Simulation summary

Experimentally, unstrained BN (cubic) has an electronic permittivity of 4.5 (polycrystal, 298 K, hot-pressed compact of crystallites, infrared reflectivity oscillator analysis). When w-BN (#186) (+3% biaxial strain in the (0001) plane) is calculated with GGA-PBE, the lowest Γ-point phonon frequency excluding acoustic modes (imaginary reported as negative) is 467.5 cm-1 and the one-third of the trace of the high-frequency dielectric tensor is 4.675.
When Al2NP (#156) (+2.4% uniaxial strain along [1-100]) is calculated with GGA-PBEsol (remark: doubtful: the k-mesh, or the interpolation on it, may be too coarse), the lowest Γ-point phonon frequency excluding acoustic modes (imaginary reported as negative) is 143.9 cm-1.
When Li3Cd (#225) is calculated with PET-OMat-S (machine-learned potential), the lowest Γ-point phonon frequency excluding acoustic modes (imaginary reported as negative) is 169.2 cm-1.
When MoN (#186) is calculated with MACE-MPA-0 (machine-learned potential), the lowest Γ-point phonon frequency excluding acoustic modes (imaginary reported as negative) is 86.05 cm-1.